Relaxed structures from a DFT study of Zn on Ge's site in GeO2 (P42/mnm)

They can include metastable forms, forms that only their symmetry keeps from distorting, and reference structures, such as a clean host or a free molecule. Many lattices were held, and may come from another functional. Learned potentials proposed many of the starting structures, and made any amorphous part.

A supercell with the defect (47 Ge, 96 O and 1 Zn atoms, charge +1, net moment 3 μB), relaxed in HSE06:
144
Lattice="0 8.8233 8.6103 8.8233 0 -8.6103 0 8.8233 -8.6103" pbc="T T T"
O 7.496 7.471 -14.354
Ge 8.77 8.877 -14.271
O 7.974 5.269 -12.917
Ge 6.621 6.614 -12.91
O 5.273 7.973 -12.918
O 7.951 9.696 -12.862
O 7.468 7.469 -11.473
Ge 4.415 8.822 -11.48
O 5.756 10.179 -11.472
O 7.467 11.89 -11.472
O 7.964 5.261 -10.045
Ge 6.612 6.619 -10.043
O 5.256 7.964 -10.04
O 3.555 9.671 -10.047
O 7.969 9.678 -10.035
Ge 6.614 11.032 -10.042
O 5.262 12.385 -10.047
O 7.976 14.092 -10.047
O 7.479 3.037 -8.632
Ge 4.412 4.412 -8.611
O 5.757 5.757 -8.61
O 3.037 7.479 -8.589
O 7.467 7.467 -8.61
Ge 4.411 8.829 -8.606
O 5.76 10.178 -8.61
O 7.468 11.887 -8.61
Ge 8.817 13.236 -8.606
Ge 6.623 2.2 -7.175
O 5.276 3.547 -7.182
O 3.587 5.236 -7.166
O 7.964 5.256 -7.181
Ge 2.298 6.526 -7.159
Ge 6.619 6.612 -7.178
O 5.261 7.964 -7.176
O 3.556 9.677 -7.169
O 7.966 9.68 -7.187
Ge 2.206 11.042 -7.176
Ge 6.615 11.031 -7.18
O 5.267 12.379 -7.175
O 7.97 14.09 -7.169
Ge 6.605 15.44 -7.176
O 7.959 0.863 -7.095
O 0.921 7.902 -7.016
Ge 8.819 8.828 -5.773
O 5.759 1.357 -5.732
O 3.068 3.059 -5.74
O 7.466 3.064 -5.732
Ge 4.437 4.387 -5.722
O 1.367 5.748 -5.735
O 5.764 5.756 -5.74
O 3.075 7.457 -5.735
O 7.469 7.468 -5.747
Ge 4.421 8.829 -5.741
O 1.353 10.151 -5.744
O 5.766 10.176 -5.742
O 3.053 11.878 -5.738
O 7.471 11.88 -5.742
Ge 4.418 13.228 -5.747
Ge 8.818 13.226 -5.741
O 5.768 14.593 -5.738
Ge 6.606 2.218 -4.292
O 5.268 3.555 -4.29
O 3.562 5.261 -4.304
O 7.973 5.273 -4.303
Ge 2.201 6.622 -4.297
Ge 6.614 6.621 -4.31
O 0.842 7.981 -4.278
O 5.269 7.974 -4.304
O 3.555 9.672 -4.306
O 7.981 9.665 -4.332
Ge 2.209 11.025 -4.3
Ge 6.622 11.025 -4.313
O 0.85 12.373 -4.308
O 5.261 12.385 -4.306
O 3.555 14.091 -4.32
Ge 2.218 15.429 -4.319
O 3.055 3.054 -2.872
Ge 0.006 4.421 -2.87
Ge 4.405 4.418 -2.863
O 1.352 5.766 -2.868
O 5.77 5.768 -2.872
O 3.057 7.471 -2.868
O 7.471 7.496 -2.867
Ge 4.402 8.818 -2.87
O 1.354 10.179 -2.863
O 5.749 10.19 -2.876
O 3.059 11.891 -2.871
O 7.457 11.899 -2.876
Ge 0.001 13.232 -2.87
Ge 4.386 13.26 -2.888
O 1.357 14.582 -2.879
O 5.756 14.587 -2.871
O 3.065 16.289 -2.879
Ge 0.005 8.819 -2.837
O 7.902 9.744 -1.594
Ge 6.526 11.121 -1.451
O 0.864 16.783 -1.515
Ge 2.218 2.206 -1.434
O 0.853 3.556 -1.441
O 3.556 5.267 -1.436
Ge 2.208 6.615 -1.43
Ge 6.617 6.605 -1.434
O 0.857 7.966 -1.423
O 5.267 7.97 -1.441
O 3.563 9.683 -1.435
Ge 2.205 11.034 -1.432
O 0.859 12.391 -1.43
O 5.236 12.411 -1.445
O 3.547 14.1 -1.429
Ge 2.199 15.448 -1.436
Zn 0 0 0
O 1.379 1.38 0
O 3.068 3.068 0
Ge 0.006 4.411 -0.004
Ge 4.412 4.412 0
O 1.355 5.76 0
O 5.755 5.755 0
O 7.444 7.443 0
O 3.064 7.468 0
Ge 0 8.823 0
Ge 4.413 8.818 -0.004
O 1.356 10.179 0
O 5.786 10.168 -0.022
O 3.066 11.89 0
O 1.345 14.61 0.022
O 0.847 3.555 1.437
O 3.562 5.262 1.436
Ge 2.209 6.614 1.432
O 0.854 7.969 1.425
O 5.268 7.976 1.437
O 3.568 9.683 1.43
Ge 2.211 11.028 1.433
O 0.86 12.386 1.435
Ge -0.001 4.415 2.87
O 1.356 5.756 2.862
O 3.067 7.467 2.862
Ge 4.408 8.824 2.87
O 1.356 10.177 2.863
O 0.873 7.951 4.252
O 3.55 9.674 4.308
Ge 2.202 11.033 4.3
O 0.849 12.378 4.306
Ge 0.054 8.77 5.661
O 1.328 10.176 5.744
